| compound | system | theory | remark | result |
|---|---|---|---|---|
| NH2* → NH* + H* on Ru(0001) at a NH precoverage of 5.9 nm⁻² | 1.02 nm² surface supercell | r²SCAN+rVV10//rev-vdW-DF2 | not checked against measurements; the layer rearranges into a lower form than its reference | reaction energy at infinite separation of the adsorbed species -0.24 eV |
| reaction AlH2(EtCp)* → AlH2* + (EtCp)* on Al/Ir-terminated IrAl(110) | - | RPBE//rev-vdW-DF2 | this method puts whole depositions too far uphill; a bond is so stretched that an adsorbate may be little more than its pieces; a pose with a barely broken bond is lower | reaction energy at infinite separation of the adsorbed species -0.51 eV |
| dissociation of adsorbed CH3NC(CH3)(O)NCH3 into adsorbed N,N'-dimethylacetamidinate and O on Rh(111) | Me-amd: N,N'-dimethylacetamidinate | RPBE//rev-vdW-DF2 | not checked against measurements | reaction energy at infinite separation of the adsorbed species -1.31 eV |
| amorphous MoO3 with 4.1 OH/nm² (model of the native oxide on Mo) | reaction [C2H5O]* + Hf(NMe2)4 → NMe2* + [C2H5O]Hf(NMe2)3 (Hf(NMe2)4 = tetrakis(dimethylamido)hafnium) at a full inhibitor layer of ethanol (bound by EtOH + OH* → C2H5O* + H2O; 3.4 per nm²), less one molecule per cell,, 1.46 nm² surface unit cell | HSE06-D3(BJ)//r²SCAN+rVV10 | not checked against measurements; its electronic state is in doubt; one patch of a glass that a learned potential made | ΔE_rxn (separated reactants → adsorbed products) -2.04 eV; energy of the separated products relative to the separated reactants -0.80 eV |
| the reaction Ta(C2H5)Cl4* → TaCl4* + C2H5* on Al-terminated Al3Ta(110) | - | optB88-vdW//rev-vdW-DF2 | this method puts whole depositions too far uphill; the program warned about an electronic state | reaction energy at infinite separation of the adsorbed species -0.88 eV |
| the reaction TiCpCl3* → Ti(cyclo[CCHCHCHCH])Cl3* + H* on Si-terminated C49-TiSi2(021) (axes a < c < b) | - | rev-vdW-DF2 | this method puts whole depositions too far uphill | reaction energy at infinite separation of the adsorbed species -0.80 eV |
| (111) surface of silicon with every outermost atom terminated by a single hydrogen atom | etch step (*Si)SiH2Cl → *SiCl + SiH2(g) (SiH2 leaving), 1.15 nm² supercell | RPBE//r²SCAN+rVV10 | r2SCAN+rVV10 missed its lab check on desorption | ΔE_rxn (to separated products) 2.39 eV |
| reaction Al(C2H5)2(dmap)* → Al(C2H5)2* + dmap* on Al/Ni-terminated NiAl(110) | dmap: 1-dimethylamino-2-propoxide | r²SCAN+rVV10//rev-vdW-DF2 | this method puts whole depositions too far uphill | reaction energy at infinite separation of the adsorbed species 0.46 eV |